{"compound": "C on O's site near the interface of amorphous SiO2 on amorphous InGaZnO4 (model 2)", "system": "1.7 Å into the amorphous SiO2 from interface 1", "method": "HISS", "remark": "one site in one model; shallow levels aren't counted", "energetically favored charge state with the Fermi level at the top of the valence band of amorphous InGaZnO₄ [e]": 2, "equilibrium charge state at EF = EC in a-InGaZnO₄ [e]": 1}